## VN (vanadium mononitride) (space group P-6m2), Mn impurity, rich limits set by the pure elements or spontaneous vacancies, ignoring other compounds
PBEsol on r2SCAN geometries results
remark: the same calculation in r2SCAN missed its lab check; this route is in doubt
equilibrium activation energy of diffusion by N vacancies, from its most stable site (V-rich): 6.51 eV
equilibrium activation energy of diffusion by N vacancies, from its most stable site (N-rich): 14.78 eV